First-principles data

r²SCAN run on AgMgZr₄ in P4/mmm finished: reflectance (450 nm) = 58 %, reflectance (550 nm) = 55 %, reflectance (633 nm) = 59 %, reflectance (650 nm) = 60 %
r²SCAN run on Sb₄Ta₅ in I4/m, 121Sb Mössbauer resonance finished: isomer shift against InSb (Sb) = 0.68 mm/s, quadrupole coupling (Sb) = 6.39 mm/s, field gradient Vzz (Sb) = -14.6 ×10²¹ V/m², field gradient's asymmetry (Sb) = 0.52